Computed values

P63/mmc NbSe2(0001) on P4mm BaTiO3(100); r2SCAN+rVV10; minimum atom–atom distance between film and substrate 3.39 Å; dipole-induced potential shift at the interface 2.52 eV
Pnma Fe3C(110) on P-3m1 BaMg2As2(10-11), fit 2; r2SCAN+rVV10; minimum atom–atom distance between film and substrate 2.29 Å; dipole-induced potential shift at the interface 1.79 eV
Y2C(10-14) [R-3m]/CaO(100) [Fm-3m] interface; r2SCAN+rVV10; minimum atom–atom distance between film and substrate 2.34 Å; dipole-induced potential shift at the interface 2.20 eV
ZrSi(001) [Cmcm]/Cs2O(0001) [R-3m] interface; r2SCAN+rVV10; minimum atom–atom distance between film and substrate 3.60 Å; dipole-induced potential shift at the interface 1.92 eV
P63/mmc V2AlC(0001) on F-43m GaN(110); r2SCAN+rVV10; minimum atom–atom distance between film and substrate 2.03 Å; dipole-induced potential shift at the interface 0.681 eV
P63/mmc Hf2S(0001) on R-3m KHoS2(0001), fit 3; r2SCAN+rVV10; minimum atom–atom distance between film and substrate 3.00 Å; dipole-induced potential shift at the interface 3.90 eV
V(110) [Im-3m]/AlGa3N4(010) [Cm] [wurtzite (11-20)] interface, lattice match 2; r2SCAN+rVV10; minimum atom–atom distance between film and substrate 1.87 Å; dipole-induced potential shift at the interface 0.951 eV
RbLuO2(10-14) [R-3m]/Si(111) [Fd-3m] interface, lattice match 2; r2SCAN+rVV10; minimum atom–atom distance between film and substrate 1.73 Å
CdBr2(0001) [P63mc] [4H polytype]/Si(111) [Fd-3m] interface; r2SCAN+rVV10; minimum atom–atom distance between film and substrate 3.62 Å
Ni(111) [Fm-3m]/RbNdO2(0001) [R-3m] interface; r2SCAN+rVV10; minimum atom–atom distance between film and substrate 3.31 Å; dipole-induced potential shift at the interface 3.27 eV
Ag(100) [Fm-3m]/KSnAs(10-10) [P63mc] interface; r2SCAN+rVV10; minimum atom–atom distance between film and substrate 2.77 Å; dipole-induced potential shift at the interface 1.32 eV
MoC(10-11) [P-6m2]/Li3N(10-10) [P6/mmm] interface, lattice match 2; r2SCAN+rVV10; minimum atom–atom distance between film and substrate 2.00 Å; dipole-induced potential shift at the interface 2.71 eV